Calculations on Ta4MoC4 (space group I4/m) with r2SCAN yield a net magnetization of 0.00 μB/atom. With r2SCAN, we obtain for Ti2NbC (space group C2/m) an E_f of -0.48 eV per atom. Calculations on antifluorite Mg2Ge with r2SCAN yield a V/N of 21.5 Å³ per atom. Calculations on A-site-ordered perovskite SrCu3Sn4O12 with r2SCANh yield an E_f of -1.70 eV per atom.